the reaction CuI* + H* → Cu* + HI* on Cu(111) was studied in optB88-vdW//rev-vdW-DF2 (remark: this method puts whole depositions too far uphill), where its Δ_rE for separately adsorbed species equals 1.58 eV.
Within B2GP-PLYP-D3(BJ)//ωB97X-D3(BJ), Br atom elimination from SiHBr2 upon gas-phase electron capture to leave the SiHBr⁻ anion (remark: not checked against measurements) is found to have a 0 K thermochemical limit for the reaction of 1.42 eV.
Titanium at a substitutional site (Ti_{Ge}) in Ge (ground-state structure at each charge state q) was studied in HSE06, where its change in defect formation energy at -1.5% volumetric strain under hydrostatic deformation, charge state -1, Fermi level at the VBM equals 67 meV, its change in defect formation energy at +1.5% volumetric strain under hydrostatic deformation, charge state -1, Fermi level at the VBM equals -66 meV, its E_f(ε) − E_f(0) for charge state q = -1 with E_F at the VBM, biaxial strain ε = -2% in the (001) plane, most favorable orientation equals -71 meV, its E_f(ε) − E_f(0) for charge state q = -1 with E_F at the VBM, biaxial strain ε = +2% in the (001) plane, most favorable orientation equals -352 meV, its strain-induced shift in formation energy for the lowest-energy defect orientation, uniaxial stress along [110], -1% strain, q = -1, E_F = E_VBM equals -58 meV and its strain-induced shift in formation energy for the lowest-energy defect orientation, uniaxial stress along [110], +1% strain, q = -1, E_F = E_VBM equals -83 meV.
Within rev-vdW-DF2, cyclo[CH2CH2CH2CH2CH2] adsorbed on Mo(321) is found to have a d(C_ads–Mo_surf), shortest of 2.65 angstrom, a d(H_ads–Mo_surf), shortest of 2.16 angstrom and a longest intra-adsorbate C-C bond length of 1.55 angstrom.
Within LC-ωPBE-D3(BJ)/SMD//B3LYP-D4 with no outer waters, the aqueous conversion of [Mn(C6H4O2)(H2O)4] (octahedral, sextet, ligand bound by 2 phenolic O) to [Mn(C6H4O2)(H2O)3] (trigonal bipyramidal, sextet, ligand bound by 2 phenolic O) (balanced by liquid water; ligand, in any protonation state: catecholate) (remark: not checked against measurements) is found to have a standard free energy change ΔG° at 25 °C of -0.7 kJ mol⁻¹.
Within HISS, Ni on Hf's site in monoclinic HfO2 (P21/c) (net spin 2 μB at charge -2 and 1 μB at charge -3) is found to have an offset ΔQ of the potential energy curve minima for charge states -2 and -3 of 7.35 amu^½ Å and a maximum displacement of any atom between the q = -2 and q = -3 geometries of 0.86 angstrom.
The reaction Si-N + H2 → Si-H + H-N of one molecule with one Si-N bond in a-Si2N2O (for one typical Si–N bond of length 1.69 Å, Si bound to 1 O and 3 N, departing N bound to 3 Si, Si–N–Si angles of 90° and 156° to this bond) was studied in r2SCAN+rVV10 (remark: barely checked against measurements; a learned potential made the glass; probably about 0.2 eV too low, to judge by coupled cluster on molecules; the attacked bond doesn't fully break), where its TS energy (relative to the isolated molecule and bare glass) equals 2.80 eV and its energy barrier relative to the most stable pre-reaction complex at the bond equals 2.49 eV.
Within r2SCAN, a boron atom occupying an indium lattice site (B_{In}) in InP (charge 0, Td symmetry, local vibrational mode: the 2nd highest of 2, 3-fold degenerate, in a phonon gap) is found to have a maximum kinetic energy distribution (KED) fraction among the 4 phosphorus atoms 2.10 Å from the defect's boron of 0.18, a squared amplitude of the normalized mass-weighted eigenvector on a P atom 2.10 Å from the defect B, 2nd largest of 4 such values of 0.17, a 3rd highest kinetic energy distribution (KED) fraction among the 4 phosphorus atoms 2.10 Å from the defect's boron of 0.17, a kinetic energy fraction of the mode localized on the 4th largest contributor of the 4 P neighbors at 2.10 Å from the defect B of 0.17 and a fractional contribution of the defect's boron atom to the kinetic energy of the mode of 0.11.
The tungsten interstitial (W_{i}) in monoclinic As2Se3 (#12) was studied in r2SCAN+rVV10, where its Bader charge on W for defect charge state q = +5 equals 1.40 e, its Bader charge on W for defect charge state q = +4 equals 1.32 e, its Bader charge on W for defect charge state q = +2 equals 1.19 e, its Bader charge on W for defect charge state q = 0 equals 1.08 e and its Bader charge on W for defect charge state q = -2 equals 1.15 e.
Within r2SCAN with a full core hole, an O atom (neighbours Ga at 1.78 Å (which has 4 O), Ga at 1.85 Å (4 O), In at 2.16 Å (6 O); 2.92 Å from the defect) at an O vacancy (charge +2; the missing O was bonded to 1 In and 2 Ga; nearest metals Ga at 2.6 Å, In at 2.7 Å, Ga at 2.8 Å, Zn at 3.3 Å and Ga at 3.3 Å) in amorphous In-Ga-Zn-O (In:Ga:Zn = 2:1:2) (1 eV smearing, energy calibration from the experimental ZnO peak position) (remark: such values missed their lab check; a learned potential made the glass) is found to have a leading-edge position of the O K-edge XAS at σ_abs = 0.25 Mb of 532.36 eV, an intensity-weighted mean energy of the O K-edge absorption (528–548 eV) of 538.73 eV, an oxygen K-edge absorption peak energy (1st of 2 peaks) of 534.6 eV and an O K-edge XAS peak position (peak 2 of 2) of 537.7 eV.
Within optB88-vdW//rev-vdW-DF2, atomic O adsorbed on Ir(111) (remark: the same calculation in rev-vdW-DF2 missed its lab check) is found to have a formation energy relative to H2O(g) and H2(g) of 0.40 eV.
Within rev-vdW-DF2//r2SCAN+rVV10, the reaction Ru(dmbd)(CO)3 → Ru(CO)3* + dmbd* (Ru(dmbd)(CO)3 = tricarbonyl(2,3-dimethylbutadiene)ruthenium) on bare Pt(111) (1.07 nm² cell) (remark: not checked against measurements; its electronic state is in doubt) is found to have a reaction energy from the separated reactants to the adsorbed products of -1.48 eV.
Within transition-state theory on optB88-vdW//r2SCAN+rVV10, the reaction OctSH → C8H17S* + H* (OctSH = 1-octanethiol) on bare W(110) slab (at a gas pressure of 10 Pa, in a 1.48 nm² simulation cell) (remark: r2SCAN+rVV10 missed its lab check on sticking probabilities; crowded by its periodic images; with estimated vibrations) is found to have a log10[k(250 °C)/s⁻¹] for the adsorbed precursor state reacting of 9.5.
Within LAK, cubic AlNi2Zr (#225) (remark: not checked against measurements; the lattice has imaginary phonons at 295 K in one or more functionals) is found to have a product of bulk resistivity and electron mean free path, ρ₀λ, for constant mean free path of 9.73 ×10⁻¹⁶ Ω m².
Within LAK on r2SCAN geometries, an O atom (bonded to 1 In, 2 Ga and 1 Zn at 1.88 to 2.28 Å) in amorphous InGaZnO4 (cooled at 270 K/ps) (defect-free, quenched sample 6) (remark: such values missed their lab check; a learned potential made the glass) is found to have an oxygen-17 quadrupolar coupling C_Q of 3.33 MHz.
polar orthorhombic (Pca21) HfO2 with Ti on 6.25% of the cation sites (in-plane lattice fixed to the polar phase's (001) plane at -3% biaxial strain, most stable orientation of this phase, one Hf30Ti2O64 special quasirandom structure) was studied in r2SCAN (remark: not checked against measurements), where its relative energy with respect to the ferroelectric Pca2_1 film equals -60.0 meV per formula unit.
Within r2SCAN, wurtzite GaN containing 33.3 at.% lanthanum relative to total cations ((0001) film, equibiaxial strain +1%, one SQS realization (Ga32La16N48), single polarization domain) (remark: not checked against measurements) is found to have a piezoelectric coefficient e33 of 1.07 C/m2, a piezoelectric coefficient e31 of -0.90 C/m2, a piezoelectric coefficient e15 of -0.57 C/m2 and an effective piezoelectric stress coefficient e31,f of a clamped film of -1.39 C/m2.
An In atom (bonded to 5 O; 3.95 Å from the defect) at an O vacancy (charge 0; the missing O was bonded to 1 In, 1 Ga and 1 Zn; nearest metals In at 1.4 Å, Zn at 1.9 Å, Zn at 2.7 Å, Ga at 3.1 Å and In at 3.4 Å) in amorphous In-Ga-Zn-O (In:Ga:Zn = 4:2:3) was studied in r2SCAN (remark: such values missed their lab check, which had only other elements; a learned potential made the glass), where its ¹¹⁵In NQCC (C_Q) equals 146 MHz and its EFG asymmetry parameter η equals 0.37.
the gas-phase dissociation ZnEt(NMe2) → Zn(NMe2) + C2H5 was studied in r2SCAN-D4//ωB97X-D3(BJ) (remark: not checked against measurements), where its bond dissociation energy at 0 K equals 2.73 eV.
Within B2GP-PLYP-D3(BJ)//ωB97X-D3(BJ), dissociative electron attachment to gas-phase MoCl5(OH) producing MoCl5⁻ and OH (remark: not checked against measurements) is found to have a 0 K thermochemical limit for the reaction of -1.80 eV.
Within B2GP-PLYP-D3(BJ)//ωB97X-D3(BJ), the gas-phase dissociative ionization e⁻ + Ge(OH)(OiPr) → Ge(OiPr) + OH⁺ + 2 e⁻ (remark: not checked against measurements) is found to have a 0 K thermochemical limit for the reaction of 17.43 eV.
Within r2SCAN+rVV10, the reaction O-H* + SiMe3(OEt) → O-SiMe2(OEt)* + CH4 (first ligand exchange) on α-cristobalite SiO2(101) with single silanols (one OH per surface Si) at 4.9 per nm² (surface supercell of 1.63 nm²) (remark: not checked against measurements) is found to have an energy of adsorption before reaction, with negative values for bound states of -0.87 eV, a net reaction energy including product desorption, from separated reactants to separated products of -1.99 eV, a reaction energy to the adsorbed product state, referenced to the separated reactants, before desorption of -2.17 eV and a desorption energy of the gaseous product of 0.18 eV.
Si–Si bond rupture in aqueous medium with F⁻ as the etching species (silicon represented by the cluster SiH2(SiH3)–SiH3) (explicit solvation by 3 further H2O, 1 mol dm⁻³ etchant, by an associative mechanism) was studied in LC-ωPBE-D3(BJ)/SMD//B3LYP-D4 (remark: this method missed its lab check; the change with temperature is unreliable; rough, as its top isn't a saddle), where its log10 of the per-bond transition state theory rate in s⁻¹ at 80 °C in 1 M etchant equals -6.6.
the splitting of the Ge–N bond of Ge(OH)3-NH2 (a molecular model of the oxidised surface of germanium nitride) on reaction with HCl in water (associative reaction path, 1 M etchant as a preformed complex, 3 added explicit waters) was studied in ωB97M-V/SMD//B3LYP-D4 (remark: this method missed its lab check), where its Gibbs free energy of the reactant complex relative to the separated reactants at 25 °C equals -29.2 kJ mol⁻¹, its Gibbs free energy of the first transition state (Ge-Cl bond formation) relative to the separated reactants at 25 °C equals -21.3 kJ mol⁻¹, its ΔG(INT) vs. separated reactants (adduct, 25 °C) equals -39.5 kJ mol⁻¹, its G(TS2) − G(separated reactants) for the Ge–N bond-breaking step at 25 °C equals -8.0 kJ mol⁻¹ and its ΔG(separated reactants → product complex) at 25 °C equals -49.7 kJ mol⁻¹.